First-principles data

With r2SCAN+rVV10, we obtain for C₆H₁₀N₄O₈S₂Zn in No. 2 a ratio of bulk to shear moduli (K/G) of 2.19, a longitudinal speed of sound of 4.90 km/s, a sound velocity v_T (shear mode) of 2.61 km/s, a Debye velocity of 2.91 km/s, a Debye temp. of 407 K and a minimal lattice thermal conductivity (k_min) of 1.2 W m⁻¹ K⁻¹. Calculations on AuSn₂GeTe₄ in No. 10 with r2SCAN+rVV10 yield a mean Bader basin volume V_Bader of Au of 23.9 Å³, a mean Bader basin volume V_Bader of Sn of 24.3 Å³, a mean Bader basin volume V_Bader of Ge of 20.0 Å³ and a mean Bader basin volume V_Bader of Te of 32.1 Å³. Calculations on filled skutterudite ThFe₄P₁₂ with r2SCAN meta-GGA yield a principal component of the electric field gradient at the thorium site of 0.00 ×10²¹ V/m², a principal component of the electric field gradient at the iron site of 0.91 ×10²¹ V/m², a quadrupole asymmetry parameter for iron of 0.00, a principal component of the electric field gradient at the phosphorus site of -6.06 ×10²¹ V/m² and a quadrupole asymmetry parameter for phosphorus of 0.50. With r2SCAN+rVV10, we obtain for Y5CuTe4 in I4/m a worst-axis ρ_0λ of 60.3 ×10⁻¹⁶ Ω m². With r2SCAN+U, we obtain for NiHfF₆ in No. 225 a cell volume per atom of 15.9 Å³ per atom. With r2SCAN meta-GGA, we obtain for Cd₂Ti₃O₈ in No. 12 a mean net atomic charge of Cd from Bader analysis of 1.40 e, a mean net atomic charge of Ti from Bader analysis of 2.32 e and a mean net atomic charge of O from Bader analysis of -1.22 e. With r2SCAN+rVV10, we obtain for Cs3Bi2NpS6 in C2/m a maximum sphere-projected spin moment of 3.66 Bohr magnetons. Calculations on Lu₂ZrO₅ in No. 63 with r2SCAN meta-GGA yield an elastic constant C11 of 247 GPa, an elastic constant C12 of 125 GPa, an elastic constant C13 of 100 GPa, an elastic constant C22 of 269 GPa, an elastic constant C23 of 95.2 GPa and an elastic constant C33 of 275 GPa. Calculations on Mg₆ZrSn in No. 38 with r2SCAN meta-GGA yield a DOS at E_F with SOC of 0.42 per eV per atom. With r2SCAN meta-GGA, we obtain for Sr₂Rh₂Ge in No. 43 a cell volume per atom of 23.2 Å³ per atom. With r2SCAN+U shifted to the HSE06 gap, we obtain for Na₄CoO₄ in No. 2 a direct optical absorption onset E_onset at 1 μm⁻¹ of 3.35 eV, a calculated blueshift of the absorption onset from the bandgap of 0.11 eV, a direct optical absorption onset E_onset at 10 μm⁻¹ of 3.52 eV, an α at 589 nm (direct transitions only) of 0.00 per μm and an ideal PCE at 0.5 μm absorber thickness (direct transitions only) of 2.0 %. Calculations on Rb₃P₆N₁₁ in No. 213 with r2SCAN meta-GGA yield a minimum phosphorus–nitrogen bond distance d_min of 1.59 Å and a minimum rubidium–nitrogen bond distance d_min of 2.89 Å. Calculations on LaV(PO₄)₂ in No. 12 with r2SCAN+U yield a minimum phosphorus–oxygen bond distance d_min of 1.53 Å, a minimum vanadium–oxygen bond distance d_min of 1.97 Å and a minimum lanthanum–oxygen bond distance d_min of 2.56 Å. Calculations on ordered ZnSnAs₁.₅P₀.₅ in No. 5 with r2SCAN+rVV10 yield a DOS effective mass m_d* of the conduction band of 0.048 m0, an effective density of states in the conduction band at room temperature of 2.6e+17 cm⁻³, an energy distance from the lowest conduction band to the next of 0.76 eV, an effective hole mass of 0.36 m0, a hole DOS effective mass of 0.71 m0 and a N_V (300 K) of 1.5e+19 cm⁻³. Calculations on Ca8Pt2Sb in C2/m with r2SCAN meta-GGA yield a principal component of the electric field gradient at the antimony site of 15.1 ×10²¹ V/m², a quadrupole asymmetry parameter for antimony of 0.63, an unsigned quadrupole coupling constant (QCC) of Sb of 198 MHz and a highest zero-field quadrupole resonance frequency of the Sb nuclei of 55.6 MHz. With r2SCAN meta-GGA, we obtain for Ag4SeF3 in I4/mmm a principal component of the electric field gradient at the selenium site of 6.49 ×10²¹ V/m² and a quadrupole asymmetry parameter for selenium of 0.00.